crystal  space group  case  method  remark  result
HfO₄Zr  Pc  Rh-on-Hf substitution, polar orthorhombic phase, Hf and Zr in alternate (001) planes, charge 0, spin 1/2, about C1 symmetry, nucleus: O with 1 Rh at 1.98 Å, 1 Zr at 2.21 Å and 1 Hf at 2.22 Å, 1.98 Å from the atom with the most spin  DD-PBE0 on HSE06 geometries  -  isotropic part of the ¹⁷O hyperfine tensor -8.42 MHz; uniaxial hyperfine constant b of the oxygen-17 nucleus (A∥ = a + 2b) -18.2 MHz; nuclear quadrupole coupling constant of ¹⁷O -5.73 MHz; N↑ − N↓ in the atom's Voronoi cell 0.104 electrons
monoclinic HfO2  P21/c  In on Hf's site next to N on O's site, charge +3, spin 1/2, on the O site with 3 Hf at a mean 2.08 Å, about C1 symmetry, nucleus: O with 1 N at 1.37 Å and 3 Hf at 2.24 to 2.38 Å, 1.37 Å from the atom with the most spin  PBEsol on HSE06 geometries  -  isotropic part of the ¹⁷O hyperfine tensor -5.89 MHz; uniaxial hyperfine constant b of the oxygen-17 nucleus (A∥ = a + 2b) -21.2 MHz; nuclear quadrupole coupling constant of ¹⁷O -11.4 MHz; N↑ − N↓ in the atom's Voronoi cell 0.119 electrons
MgO  -  N-on-O substitution paired with a Ga-on-Mg substitution, charge +1, spin 1/2, about C2v symmetry, nucleus: O with 6 Mg at 2.08 to 2.12 Å, 3.01 Å from the atom with the most spin, mean of 2 alike  PBEsol on HSE06 geometries  -  isotropic part of the ¹⁷O hyperfine tensor 1.41 MHz; uniaxial hyperfine constant b of the oxygen-17 nucleus (A∥ = a + 2b) -0.12 MHz; nuclear quadrupole coupling constant of ¹⁷O 0.41 MHz; N↑ − N↓ in the atom's Voronoi cell -0.002 electrons
tetragonal rutile O₂Sn  -  Sb-on-Sn substitution paired with an In-on-Sn substitution, charge +1, spin 1/2, about Cs symmetry, nucleus: O with 2 Sn at 2.15 to 2.17 Å and 1 In at 2.28 Å, with the most spin  r2SCAN on HSE06 geometries  in a test radical the isotropic part was over 25% off the all-electron value  isotropic part of the ¹⁷O hyperfine tensor -73.7 MHz; uniaxial hyperfine constant b of the oxygen-17 nucleus (A∥ = a + 2b) -95.6 MHz
monoclinic ZrO2  P21/c  Mn on Zr's site, charge 0, spin 3/2, about C1 symmetry, nucleus: O with 1 Mn at 2.03 Å and 3 Zr at 2.17 to 2.31 Å, 2.03 Å from the atom with the most spin  PBEsol on HSE06 geometries  -  isotropic part of the ¹⁷O hyperfine tensor -0.47 MHz; uniaxial hyperfine constant b of the oxygen-17 nucleus (A∥ = a + 2b) 1.78 MHz; nuclear quadrupole coupling constant of ¹⁷O -2.61 MHz; N↑ − N↓ in the atom's Voronoi cell 0.006 electrons
theta-Al₂O₃  C2/m  Mg-on-Al substitution paired with a Ga-on-Al substitution, charge 0, spin 1/2, on the Al site with 4 O at a mean 1.77 Å and the Al site with 6 O at a mean 1.93 Å, about C1 symmetry, nucleus: O with 3 Al at 1.77 to 1.87 Å, 2.65 Å from the atom with the most spin  DD-PBE0 on HSE06 geometries  HSE06, which gave the structure, may spread the hole too far  isotropic part of the ¹⁷O hyperfine tensor -9.62 MHz; uniaxial hyperfine constant b of the oxygen-17 nucleus (A∥ = a + 2b) -7.37 MHz; nuclear quadrupole coupling constant of ¹⁷O 4.01 MHz; N↑ − N↓ in the atom's Voronoi cell 0.039 electrons
ZrSiO4  I41/amd  La on Zr's site next to a vacancy of O, charge 0, spin 1/2, about Cs symmetry, nucleus: O with 1 Si at 1.61 Å and 2 Zr at 2.15 to 2.31 Å, 1.61 Å from the atom with the most spin, mean of 2 alike  DD-PBE0 on HSE06 geometries  this charge is never the stable one  isotropic part of the ¹⁷O hyperfine tensor -32.2 MHz; uniaxial hyperfine constant b of the oxygen-17 nucleus (A∥ = a + 2b) -9.93 MHz; nuclear quadrupole coupling constant of ¹⁷O -3.01 MHz; N↑ − N↓ in the atom's Voronoi cell 0.058 electrons
hafnon (HfO₄Si)  -  La-on-Hf substitution paired with an Al-on-Si substitution, charge -1, spin 1/2, about C1 symmetry, nucleus: O with 1 Al at 1.69 Å, 1 Hf at 2.02 Å and 1 La at 2.35 Å, 2.47 Å from the atom with the most spin  r2SCAN on HSE06 geometries  in a test radical the isotropic part was over 25% off the all-electron value  isotropic part of the ¹⁷O hyperfine tensor -14.4 MHz; uniaxial hyperfine constant b of the oxygen-17 nucleus (A∥ = a + 2b) -23.1 MHz
argutite (GeO₂)  -  F-on-O substitution paired with an As-on-Ge substitution, charge +1, spin 1/2, about Cs symmetry, nucleus: O with 3 Ge at 1.87 to 1.91 Å, 4.33 Å from the atom with the most spin, mean of 2 alike  PBEsol on HSE06 geometries  this charge is never the stable one  isotropic part of the ¹⁷O hyperfine tensor -17.6 MHz; uniaxial hyperfine constant b of the oxygen-17 nucleus (A∥ = a + 2b) -1.88 MHz; nuclear quadrupole coupling constant of ¹⁷O 7.87 MHz; N↑ − N↓ in the atom's Voronoi cell 0.012 electrons
beta-Ga₂O₃  -  Zn-on-Ga substitution paired with a Mg-on-Ga substitution, charge 0, spin 1, on the Ga site with 4 O at a mean 1.84 Å and the Ga site with 6 O at a mean 2.00 Å, about C1 symmetry, nucleus: O with 3 Ga at 1.86 to 2.00 Å, 2.49 Å from the atom with the most spin  HSE06  the ground state is unsure  isotropic part of the ¹⁷O hyperfine tensor -17.2 MHz; uniaxial hyperfine constant b of the oxygen-17 nucleus (A∥ = a + 2b) -12.0 MHz; nuclear quadrupole coupling constant of ¹⁷O 3.29 MHz; electric field gradient asymmetry parameter 0.07; N↑ − N↓ in the atom's Voronoi cell 0.137 electrons; s-orbital spin population in the atom's PAW sphere 0.005 electrons
rutile O₂Ti  P4₂/mnm  Ag-on-Ti substitution, charge -2, spin 1/2, about C2h symmetry, nucleus: O with 2 Ti at 1.85 Å and 1 Ag at 2.12 Å, 2.12 Å from the atom with the most spin, mean of 2 alike  PBEsol on HSE06 geometries  -  isotropic part of the ¹⁷O hyperfine tensor -27.4 MHz; uniaxial hyperfine constant b of the oxygen-17 nucleus (A∥ = a + 2b) -5.85 MHz; nuclear quadrupole coupling constant of ¹⁷O -2.77 MHz; N↑ − N↓ in the atom's Voronoi cell 0.039 electrons
tetragonal O₃SrTi  I4/mcm  vanadium-on-Ti substitution, charge -1, spin 1, about C1 symmetry, nucleus: O with 1 Ti at 1.84 Å, 1 V at 2.03 Å and 2 Sr at 2.67 to 2.69 Å, 2.03 Å from the atom with the most spin  r2SCAN on HSE06 geometries  some of the distortion may be the host's own; in a test radical the isotropic part was over 25% off the all-electron value  isotropic part of the ¹⁷O hyperfine tensor 1.77 MHz; uniaxial hyperfine constant b of the oxygen-17 nucleus (A∥ = a + 2b) 0.22 MHz
cubic Y2O3  Ia-3  Bi on Y's site, charge -1, spin 1/2, on the Y site with 6 O at a mean 2.28 Å, about C3 symmetry, nucleus: O with 4 Y at 2.25 to 2.31 Å, 3.96 Å from the atom with the most spin, mean of 3 alike  HSE06  this charge is never the stable one  isotropic part of the ¹⁷O hyperfine tensor -8.70 MHz; uniaxial hyperfine constant b of the oxygen-17 nucleus (A∥ = a + 2b) -2.00 MHz; nuclear quadrupole coupling constant of ¹⁷O -0.75 MHz; electric field gradient asymmetry parameter 0.43; N↑ − N↓ in the atom's Voronoi cell 0.032 electrons; s-orbital spin population in the atom's PAW sphere 0.001 electrons